## ordered SnS$_{0.25}$Se$_{0.75}$ in Pmmm
PBEsol results
heat of formation: -0.5 eV/atom

## Al2Te2ClBr in Cm, monoclinic
rSCAN results
remark: doubtful: it includes the strain energy of another functional's geometry
heat of formation: -1.0 eV/atom